DFT results

In₂AlAs₃ in P2₁, no. 4, neutral native As interstitial (Asᵢ), vs. pure elements, 48 atoms/cell / r2SCAN meta-GGA (remark: doubtful) / formation energy: 3.3 eV
Au₇Al₃ in P6₃mc, no. 186, neutral Al antisite on the Au site (Al_Au) (12-fold site), Al-rich limit, 40-atom supercell / r2SCAN+SOC (remark: doubtful: it includes the strain energy of another functional's geometry) / formation energy: -0.2 eV
Ba₂Ag₄SbAs₃ in P4̄m2, no. 115, neutral missing As atom (v_As) (4-fold site), vs. pure elements, 30 atoms/cell / r2SCAN meta-GGA / formation energy: 0.2 eV
MnPd5Si in P4/mmm, neutral Pd vacancy (11-fold site), 28-atom cell, from the pure elements / MACE-MPA-0 (machine-learned potential) / formation energy: 1.6 eV
TiAu₂Sn in P4/mmm, no. 123, neutral missing Au atom (v_Au), vs. pure elements, 32 atoms/cell / r2SCAN meta-GGA / formation energy: 0.7 eV
W₂Se₃Te in P6̄m2, no. 187, neutral W antisite on the Te site (W_Te), vs. pure elements, 48 atoms/cell / PET-MAD-S 1.6 (machine-learned potential) (remark: doubtful: it includes the strain energy of another functional's geometry) / formation energy: 3.8 eV
Al₄AsSb₃ in P3m1, no. 156, neutral Sb antisite on the As site (Sb_As), vs. pure elements, 72 atoms/cell / r2SCAN+SOC (remark: doubtful: it includes the strain energy of another functional's geometry) / formation energy: 0.5 eV
CuIrGeS₄ in Imma, no. 74, neutral missing Cu atom (v_Cu), vs. pure elements, 28 atoms/cell / PET-OMat-S+D3(BJ) (machine-learned potential) / formation energy: 0.8 eV
Mg₇ZnO₈ in Cm, no. 8, neutral missing Mg atom (v_Mg) (site 6 of 7), vs. pure elements, 32 atoms/cell / r2SCAN meta-GGA / formation energy: 8.9 eV
Sn2Si5 in C2/m, neutral Sn vacancy (next to 3 Si and 1 Sn), 42-atom cell, Sn-rich / MACE-MPA-0 (machine-learned potential) / formation energy: 1.8 eV
Pb3CdSn2Te6 in Pm, neutral Sn vacancy (site 1 of 2), 24-atom cell, from the pure elements / r2SCAN meta-GGA / formation energy: 0.9 eV
Hf6MnAs2 in P31m, neutral Mn-on-Hf antisite (14-fold site), 27-atom cell, from the pure elements / DFT (PBEsol) / formation energy: 0.9 eV
Ti3GeO8 in P-4m2, neutral O vacancy (site 2 of 4), 48-atom cell, from the pure elements / DFT (PBEsol) / formation energy: 5.2 eV
LaNi3Cu2 in P6/mmm, neutral Cu vacancy, 36-atom cell, from the pure elements / DFT (PBEsol) / formation energy: 0.9 eV
Cd₄HgS₃Te₂ in Cm, no. 8, neutral missing Cd atom (v_Cd) (next to 3 S and 1 Te), vs. pure elements, 30 atoms/cell / r2SCAN meta-GGA / formation energy: 3.4 eV
PdAu in C2/m, neutral O interstitial, 36-atom cell, Pd-rich / r2SCAN+D3(BJ)-ATM (remark: doubtful: it includes the strain energy of another functional's geometry) / formation energy: 1.1 eV
Co₇Ge₂Si₂ in P3m1, no. 156, neutral missing Si atom (v_Si) (8-fold site), vs. pure elements, 33 atoms/cell / HSE06 hybrid DFT (remark: doubtful: it includes the strain energy of another functional's geometry) / formation energy: -0.5 eV
ScCoP in Pnma, neutral Sc vacancy, 24-atom cell, from the pure elements / HSE06 hybrid DFT (remark: doubtful: it includes the strain energy of another functional's geometry) / formation energy: 3.7 eV
Sn₃GeO₈ in Immm, no. 71, neutral Li interstitial (Liᵢ), vs. pure elements, 24 atoms/cell / SCAN (remark: doubtful: it includes the strain energy of another functional's geometry) / formation energy: -0.5 eV
Ni₅Cu₂Ga in I4/mmm, no. 139, neutral missing Ni atom (v_Ni) (next to 4 Ga and 8 Ni), vs. pure elements, 32 atoms/cell / PET-OMat-S (machine-learned potential) / formation energy: 1.2 eV
SnSi₂Ge₃ in Pmm2, no. 25, neutral missing Ge atom (v_Ge) (site 6 of 6), vs. pure elements, 24 atoms/cell / r2SCAN+SOC / formation energy: 2.7 eV
Bi₄V₂O₁₁ in P1̄, no. 2, neutral missing O atom (Va_O) (site 5 of 6), vs. pure elements, 34 atoms/cell / r2SCAN meta-GGA / formation energy: 3.7 eV
TaRu₃B in Pm3̄m, no. 221, neutral native Ru interstitial (Ruᵢ), vs. pure elements, 40 atoms/cell / BLYP (remark: doubtful: it includes the strain energy of another functional's geometry) / formation energy: 5.2 eV
Pb2CdSe2Te in P-3m1, neutral Te-on-Pb antisite, 24-atom cell, from the pure elements / DFT-LDA (remark: doubtful: it includes the strain energy of another functional's geometry) / formation energy: 1.3 eV